Relaxed structures from a DFT study of interstitial Hf at the 90° Shockley partial in Si (Fd-3m)

They can include metastable forms and reference structures, such as a clean host or a free molecule. Learned potentials proposed many of the starting structures, and made any amorphous part.

The defect in the dipole's cell (HfSi576, charge +2), relaxed in r2SCAN:
577
Lattice="18.8602 -18.9094 0.0129 21.0645 18.9094 -0.0214 0 0 15.3992" pbc="T T T"
Si 19.642 -16.148 0.016
Si 21.83 -15.346 0.018
Si 15.074 -12.992 0.011
Si 21.738 -12.989 0.013
Si 17.296 -12.2 0.014
Si 23.923 -12.161 0.012
Si 10.552 -9.844 0.014
Si 17.262 -9.836 0.011
Si 23.899 -9.819 0.009
Si 19.488 -9.054 0.011
Si 19.515 -6.695 0.012
Si 26.128 -6.699 0.001
Si 8.261 -5.88 0.009
Si 15.073 -5.895 0.005
Si 21.744 -5.912 0.009
Si 28.341 -5.936 0.02
Si 21.837 -3.556 0.011
Si 28.382 -3.588 0.023
Si 15.168 -3.529 0.005
Si 3.682 -2.755 0.018
Si 17.443 -2.757 0.007
Si 24.079 -2.797 0.003
Si 17.737 -0.408 0.017
Si 1.085 0.399 0.026
Si 19.975 0.4 0.003
Si 20.253 2.748 0.011
Si 34.026 2.707 0.01
Si 7.339 2.791 0.001
Si 26.949 2.771 0.03
Si 13.742 2.893 0.017
Si 15.952 3.603 0.009
Si 22.5 3.552 0.013
Si 36.235 3.555 -0.003
Si 16.014 5.937 0.009
Si 22.61 5.909 0.009
Si 29.357 5.944 0.017
Si 18.224 6.71 0.005
Si 24.851 6.689 0.014
Si 31.635 6.662 -0.002
Si 11.643 9.06 -0.011
Si 18.248 9.056 0.004
Si 24.889 9.055 0.005
Si 13.849 9.817 0.02
Si 20.455 9.85 -0.001
Si 27.124 9.834 0.012
Si 13.831 12.15 0.046
Si 20.424 12.205 -0.006
Si 27.104 12.211 -0.001
Si 16.024 12.932 -0.013
Si 22.632 12.997 -0.006
Si 22.539 15.355 -0.01
Si 18.112 16.13 -0.013
Si 30.602 -2.881 0.123
Si 3.35 -0.397 0.078
Si 7.629 0.429 0.071
Si 29.329 3.557 0.057
Si 13.348 0.612 0.265
Si 31.196 -0.65 0.644
Si 11.134 0.616 1.256
Si 33.369 -0.6 1.699
Si 11.721 -3.422 1.806
Si 10.576 2.867 1.76
Si 16.326 -16.144 1.938
Si 18.527 -15.343 1.941
Si 18.423 -12.988 1.937
Si 25.023 -12.959 1.923
Si 13.912 -12.241 1.936
Si 20.63 -12.2 1.936
Si 13.898 -9.851 1.929
Si 20.594 -9.846 1.934
Si 27.186 -9.821 1.907
Si 16.139 -9.057 1.939
Si 22.802 -9.052 1.936
Si 29.404 -9.099 1.924
Si 9.434 -9.033 1.944
Si 29.398 -6.778 1.931
Si 16.168 -6.682 1.942
Si 22.823 -6.705 1.936
Si 9.437 -6.629 1.929
Si 18.416 -5.907 1.939
Si 25.039 -5.936 1.929
Si 11.689 -5.82 1.869
Si 25.113 -3.59 1.94
Si 4.836 -3.531 1.947
Si 18.516 -3.544 1.944
Si 33.757 -2.899 1.925
Si 20.768 -2.754 1.938
Si 14.058 -2.701 1.91
Si 21.017 -0.401 1.936
Si 23.278 0.404 1.919
Si 37.725 0.408 1.911
Si 4.075 2.762 1.933
Si 16.964 2.752 1.938
Si 23.594 2.751 1.935
Si 32.77 3.415 1.918
Si 19.189 3.548 1.939
Si 6.226 3.608 1.905
Si 12.71 3.728 1.922
Si 32.735 5.825 1.924
Si 19.294 5.902 1.931
Si 25.967 5.903 1.943
Si 12.733 6.035 1.93
Si 14.949 6.733 1.933
Si 21.516 6.702 1.933
Si 8.341 6.766 1.862
Si 28.266 9.049 1.938
Si 14.955 9.06 1.94
Si 21.554 9.061 1.927
Si 17.154 9.843 1.928
Si 23.777 9.852 1.928
Si 17.123 12.185 1.924
Si 23.756 12.216 1.922
Si 19.313 12.986 1.92
Si 25.98 13.012 1.925
Si 19.219 15.336 1.911
Si 21.402 16.144 1.913
Si 21.092 18.503 1.923
Si 31.593 -6.021 2.006
Si 27.325 -2.837 1.953
Si 7.059 -2.703 1.955
Si 27.512 -0.488 1.996
Si 14.528 -0.373 2.011
Si 4.479 0.416 1.999
Si 16.746 0.399 1.965
Si 30.437 2.65 2.005
Si 25.878 3.536 1.982
Si 28.233 6.647 1.983
Si 31.585 -3.694 2.066
Si 6.792 -0.338 2.107
Si 29.781 0.308 2.421
Si 11.234 -0.341 3.464
Si 34.293 0.357 3.693
Si 9.466 3.682 3.695
Si 26.087 -9.079 3.841
Si 12.78 -9.026 3.847
Si 12.794 -6.627 3.825
Si 10.661 -2.647 3.755
Si 36.593 -0.418 3.778
Si 1.106 0.407 3.846
Si 33.997 2.718 3.831
Si 13.683 2.781 3.829
Si 36.221 3.542 3.834
Si 9.448 6.007 3.764
Si 18.239 9.035 3.849
Si 20.417 12.194 3.845
Si 27.148 12.261 3.845
Si 22.622 12.988 3.845
Si 22.524 15.344 3.838
Si 18.118 16.143 3.832
Si 19.647 -16.145 3.868
Si 21.833 -15.342 3.869
Si 15.071 -13.003 3.858
Si 21.733 -12.992 3.862
Si 17.294 -12.209 3.861
Si 23.925 -12.197 3.858
Si 10.55 -9.862 3.864
Si 23.887 -9.855 3.857
Si 17.264 -9.845 3.86
Si 19.49 -9.06 3.859
Si 26.087 -6.753 3.855
Si 19.519 -6.701 3.86
Si 28.302 -6.054 3.855
Si 15.056 -5.868 3.865
Si 21.744 -5.909 3.86
Si 8.324 -5.798 3.864
Si 28.316 -3.747 3.867
Si 21.843 -3.553 3.861
Si 34.827 -3.616 3.875
Si 15.127 -3.492 3.872
Si 8.312 -3.384 3.854
Si 3.659 -2.764 3.862
Si 24.07 -2.767 3.861
Si 17.421 -2.744 3.872
Si 3.337 -0.404 3.87
Si 17.712 -0.394 3.931
Si 24.288 -0.411 3.852
Si 13.431 0.425 3.905
Si 19.978 0.4 3.893
Si 26.504 0.39 3.868
Si 20.261 2.75 3.864
Si 26.988 2.709 3.901
Si 7.292 2.893 3.857
Si 15.901 3.549 3.858
Si 22.509 3.55 3.864
Si 29.368 5.819 3.908
Si 15.993 5.899 3.856
Si 22.62 5.913 3.856
Si 31.615 6.644 3.856
Si 18.206 6.686 3.855
Si 24.861 6.706 3.866
Si 11.641 6.77 3.851
Si 11.638 9.09 3.856
Si 24.905 9.077 3.853
Si 13.857 9.809 3.869
Si 20.445 9.839 3.852
Si 27.146 9.869 3.858
Si 13.846 12.132 3.895
Si 16.024 12.95 3.855
Si 30.458 -2.899 3.996
Si 29.331 3.41 3.961
Si 7.701 0.603 4.123
Si 29.887 -0.674 4.591
Si 9.905 0.607 5.124
Si 27.678 -0.622 5.594
Si 10.443 2.851 5.628
Si 11.711 -3.432 5.74
Si 33.45 -0.436 5.702
Si 37.704 0.399 5.707
Si 8.355 6.743 5.715
Si 21.108 18.51 5.742
Si 16.304 -16.153 5.786
Si 18.511 -15.354 5.792
Si 18.414 -12.996 5.79
Si 25.021 -12.946 5.797
Si 13.946 -12.2 5.783
Si 20.623 -12.208 5.789
Si 20.587 -9.853 5.788
Si 13.918 -9.825 5.771
Si 27.193 -9.834 5.762
Si 22.795 -9.063 5.782
Si 29.399 -9.073 5.793
Si 9.431 -9.041 5.789
Si 16.153 -9.045 5.782
Si 29.397 -6.751 5.801
Si 16.181 -6.679 5.78
Si 22.814 -6.717 5.786
Si 9.435 -6.64 5.785
Si 25.025 -5.951 5.781
Si 31.604 -6.017 5.825
Si 18.426 -5.906 5.784
Si 11.683 -5.829 5.764
Si 25.082 -3.616 5.789
Si 4.82 -3.548 5.779
Si 18.53 -3.548 5.785
Si 27.293 -2.911 5.78
Si 20.78 -2.753 5.788
Si 33.711 -2.801 5.772
Si 7.029 -2.706 5.771
Si 14.02 -2.695 5.821
Si 21.056 -0.404 5.802
Si 4.316 0.409 5.823
Si 23.292 0.405 5.794
Si 16.95 2.748 5.788
Si 4.076 2.772 5.784
Si 23.596 2.754 5.789
Si 19.183 3.541 5.786
Si 25.868 3.537 5.8
Si 32.864 3.518 5.785
Si 6.233 3.629 5.801
Si 12.656 3.582 5.755
Si 12.701 5.927 5.762
Si 19.291 5.899 5.781
Si 25.97 5.902 5.787
Si 32.79 5.89 5.775
Si 14.916 6.685 5.779
Si 21.516 6.693 5.781
Si 28.228 6.665 5.802
Si 14.941 9.021 5.786
Si 21.553 9.053 5.776
Si 28.261 9.053 5.781
Si 17.145 9.812 5.773
Si 23.775 9.845 5.778
Si 17.127 12.153 5.766
Si 23.75 12.207 5.77
Si 19.31 12.986 5.767
Si 25.972 12.998 5.769
Si 19.225 15.343 5.76
Si 21.41 16.148 5.763
Si 31.588 -3.694 5.868
Si 6.525 -0.372 5.884
Si 16.588 0.406 5.857
Si 30.646 2.68 5.874
Si 14.265 -0.334 5.952
Si 31.276 0.379 6.122
Si 9.813 -0.373 7.31
Si 10.409 -2.68 7.597
Si 26.754 0.338 7.586
Si 34.525 0.371 7.606
Si 9.463 3.673 7.588
Si 9.439 5.995 7.642
Si 19.637 -16.149 7.72
Si 21.826 -15.348 7.72
Si 15.074 -12.992 7.713
Si 21.736 -12.991 7.714
Si 17.295 -12.199 7.716
Si 23.922 -12.163 7.713
Si 10.552 -9.857 7.714
Si 17.263 -9.835 7.713
Si 23.897 -9.822 7.71
Si 19.489 -9.052 7.713
Si 12.788 -9.048 7.697
Si 26.105 -9.044 7.687
Si 12.816 -6.663 7.675
Si 19.519 -6.692 7.714
Si 26.126 -6.705 7.704
Si 8.26 -5.88 7.709
Si 15.073 -5.894 7.707
Si 21.747 -5.903 7.713
Si 28.339 -5.944 7.723
Si 28.387 -3.601 7.734
Si 34.824 -3.642 7.668
Si 8.186 -3.507 7.698
Si 15.17 -3.528 7.707
Si 21.852 -3.545 7.716
Si 3.681 -2.755 7.719
Si 17.445 -2.756 7.711
Si 24.086 -2.755 7.712
Si 17.745 -0.407 7.723
Si 24.441 -0.413 7.659
Si 36.731 -0.414 7.661
Si 1.077 0.398 7.733
Si 19.987 0.398 7.713
Si 20.258 2.748 7.712
Si 27.021 2.697 7.679
Si 34.022 2.706 7.709
Si 7.337 2.79 7.702
Si 13.742 2.894 7.718
Si 29.328 3.443 7.725
Si 22.505 3.547 7.713
Si 15.951 3.604 7.71
Si 36.229 3.553 7.702
Si 29.364 5.838 7.71
Si 16.013 5.938 7.709
Si 22.615 5.905 7.708
Si 11.643 6.737 7.683
Si 18.223 6.711 7.706
Si 24.856 6.687 7.711
Si 31.611 6.652 7.695
Si 11.642 9.059 7.69
Si 18.248 9.056 7.704
Si 24.891 9.053 7.704
Si 13.854 9.8 7.709
Si 27.127 9.83 7.708
Si 20.454 9.851 7.7
Si 13.841 12.126 7.727
Si 20.423 12.206 7.695
Si 27.105 12.207 7.698
Si 16.026 12.932 7.68
Si 22.63 12.999 7.696
Si 22.538 15.357 7.692
Si 18.115 16.132 7.679
Si 30.603 -2.88 7.82
Si 3.345 -0.397 7.782
Si 7.628 0.428 7.772
Si 13.347 0.612 7.966
Si 31.161 -0.634 8.264
Si 11.134 0.616 8.956
Si 33.331 -0.622 9.347
Si 11.72 -3.422 9.506
Si 10.576 2.866 9.46
Si 16.317 -16.147 9.643
Si 18.52 -15.344 9.646
Si 18.421 -12.988 9.639
Si 25.022 -12.96 9.624
Si 13.9 -12.25 9.635
Si 20.63 -12.197 9.638
Si 13.896 -9.858 9.629
Si 20.598 -9.841 9.634
Si 27.185 -9.823 9.608
Si 16.136 -9.06 9.64
Si 29.401 -9.1 9.627
Si 9.432 -9.037 9.64
Si 22.807 -9.042 9.636
Si 29.399 -6.78 9.634
Si 16.169 -6.684 9.643
Si 22.836 -6.692 9.635
Si 9.437 -6.632 9.629
Si 18.418 -5.906 9.641
Si 25.052 -5.909 9.629
Si 11.688 -5.821 9.569
Si 25.149 -3.557 9.635
Si 4.835 -3.533 9.647
Si 18.523 -3.543 9.646
Si 33.766 -2.907 9.607
Si 20.777 -2.751 9.64
Si 14.057 -2.7 9.61
Si 21.063 -0.4 9.633
Si 27.615 -0.425 9.612
Si 23.342 0.392 9.597
Si 37.699 0.403 9.619
Si 23.617 2.743 9.625
Si 4.074 2.761 9.634
Si 16.966 2.755 9.639
Si 32.738 3.395 9.62
Si 19.192 3.547 9.638
Si 25.901 3.506 9.614
Si 6.225 3.607 9.605
Si 12.71 3.729 9.622
Si 32.725 5.808 9.614
Si 19.295 5.902 9.631
Si 25.984 5.878 9.623
Si 12.733 6.035 9.63
Si 28.244 6.638 9.645
Si 14.948 6.735 9.634
Si 21.518 6.7 9.631
Si 8.34 6.764 9.563
Si 28.268 9.037 9.632
Si 14.955 9.061 9.64
Si 21.554 9.059 9.627
Si 17.152 9.845 9.627
Si 23.779 9.849 9.627
Si 17.12 12.187 9.622
Si 23.756 12.213 9.623
Si 19.31 12.988 9.62
Si 25.979 13.01 9.623
Si 19.215 15.338 9.609
Si 21.398 16.145 9.615
Si 21.075 18.502 9.63
Si 31.609 -6.068 9.684
Si 31.619 -3.761 9.71
Si 27.366 -2.783 9.66
Si 7.058 -2.704 9.655
Si 14.529 -0.373 9.711
Si 4.476 0.415 9.701
Si 16.746 0.401 9.665
Si 30.397 2.657 9.696
Si 6.79 -0.338 9.807
Si 29.836 0.352 9.859
Si 11.234 -0.341 11.163
Si 34.222 0.325 11.379
Si 9.467 3.682 11.395
Si 26.09 -9.069 11.541
Si 12.777 -9.029 11.545
Si 12.793 -6.629 11.524
Si 10.66 -2.647 11.454
Si 36.551 -0.423 11.489
Si 1.099 0.406 11.547
Si 26.585 0.379 11.544
Si 33.969 2.691 11.523
Si 13.684 2.782 11.528
Si 22.52 3.545 11.548
Si 36.2 3.529 11.539
Si 9.449 6.006 11.464
Si 31.608 6.638 11.546
Si 24.869 6.688 11.546
Si 18.237 9.038 11.549
Si 24.908 9.064 11.548
Si 27.146 9.866 11.547
Si 20.414 12.195 11.545
Si 27.147 12.258 11.543
Si 22.62 12.987 11.545
Si 22.52 15.343 11.539
Si 18.113 16.144 11.533
Si 19.647 -16.145 11.568
Si 21.833 -15.34 11.57
Si 15.061 -13.014 11.556
Si 21.735 -12.99 11.562
Si 17.287 -12.214 11.561
Si 23.927 -12.193 11.558
Si 10.549 -9.866 11.56
Si 17.263 -9.849 11.559
Si 23.891 -9.849 11.557
Si 19.49 -9.06 11.559
Si 19.525 -6.7 11.559
Si 26.097 -6.741 11.552
Si 28.306 -6.029 11.556
Si 15.055 -5.87 11.564
Si 21.751 -5.902 11.559
Si 8.323 -5.799 11.561
Si 28.347 -3.716 11.567
Si 34.825 -3.617 11.566
Si 15.127 -3.493 11.571
Si 21.86 -3.548 11.56
Si 8.311 -3.385 11.553
Si 30.529 -2.961 11.62
Si 3.656 -2.765 11.562
Si 24.091 -2.754 11.558
Si 17.42 -2.744 11.569
Si 3.332 -0.406 11.57
Si 17.72 -0.395 11.626
Si 24.352 -0.405 11.552
Si 13.43 0.425 11.603
Si 19.99 0.397 11.578
Si 20.269 2.748 11.561
Si 26.974 2.708 11.565
Si 7.293 2.893 11.556
Si 29.291 3.435 11.63
Si 15.901 3.552 11.559
Si 29.357 5.834 11.594
Si 15.992 5.903 11.558
Si 22.624 5.908 11.551
Si 18.206 6.688 11.554
Si 11.641 6.77 11.552
Si 11.638 9.089 11.557
Si 13.857 9.806 11.573
Si 20.444 9.839 11.551
Si 13.846 12.127 11.597
Si 16.021 12.949 11.557
Si 7.703 0.603 11.822
Si 30.038 -0.71 11.947
Si 9.906 0.607 12.824
Si 27.993 -0.509 13.199
Si 10.444 2.851 13.328
Si 11.711 -3.432 13.439
Si 33.429 -0.453 13.45
Si 37.688 0.395 13.404
Si 8.356 6.746 13.414
Si 21.098 18.509 13.443
Si 16.303 -16.154 13.481
Si 18.511 -15.353 13.49
Si 18.416 -12.994 13.488
Si 25.022 -12.945 13.496
Si 13.932 -12.22 13.481
Si 20.626 -12.202 13.487
Si 13.908 -9.838 13.468
Si 20.595 -9.844 13.486
Si 27.194 -9.831 13.459
Si 16.147 -9.054 13.48
Si 29.399 -9.069 13.492
Si 9.431 -9.04 13.483
Si 22.805 -9.046 13.48
Si 16.177 -6.685 13.477
Si 22.836 -6.694 13.483
Si 29.396 -6.746 13.497
Si 9.435 -6.639 13.483
Si 31.603 -6.015 13.531
Si 18.423 -5.91 13.481
Si 25.054 -5.911 13.476
Si 11.683 -5.829 13.462
Si 18.528 -3.551 13.481
Si 25.154 -3.562 13.476
Si 4.82 -3.549 13.478
Si 20.779 -2.756 13.48
Si 27.371 -2.785 13.473
Si 33.718 -2.815 13.48
Si 7.029 -2.707 13.469
Si 14.019 -2.695 13.519
Si 21.053 -0.406 13.495
Si 4.319 0.409 13.52
Si 16.587 0.407 13.549
Si 23.29 0.406 13.462
Si 16.952 2.748 13.486
Si 30.568 2.652 13.534
Si 4.079 2.773 13.482
Si 23.587 2.754 13.491
Si 19.186 3.541 13.48
Si 25.863 3.53 13.469
Si 32.834 3.473 13.494
Si 6.235 3.63 13.5
Si 12.657 3.582 13.455
Si 12.702 5.927 13.462
Si 19.292 5.899 13.479
Si 25.961 5.9 13.489
Si 32.767 5.863 13.467
Si 14.914 6.69 13.484
Si 21.518 6.692 13.475
Si 28.212 6.68 13.477
Si 14.938 9.029 13.495
Si 21.553 9.052 13.473
Si 28.257 9.067 13.481
Si 17.144 9.813 13.475
Si 23.777 9.839 13.472
Si 17.123 12.155 13.468
Si 23.751 12.203 13.467
Si 19.307 12.986 13.468
Si 25.972 12.996 13.467
Si 19.218 15.343 13.461
Si 21.405 16.147 13.464
Si 31.592 -3.692 13.555
Si 6.527 -0.373 13.582
Si 14.264 -0.334 13.649
Si 31.176 0.289 13.716
Si 9.813 -0.373 15.009
Si 10.41 -2.68 15.296
Si 34.521 0.379 15.323
Si 9.464 3.675 15.287
Si 9.44 5.997 15.341
Si 12.791 -9.046 15.395
Si 26.107 -9.04 15.384
Si 12.816 -6.661 15.373
Si 34.818 -3.642 15.383
Si 8.186 -3.506 15.397
Si 24.315 -0.449 15.379
Si 36.731 -0.416 15.369
Si 26.576 0.303 15.374
Hf 29.061 0.891 15.386
Si 11.645 6.738 15.382
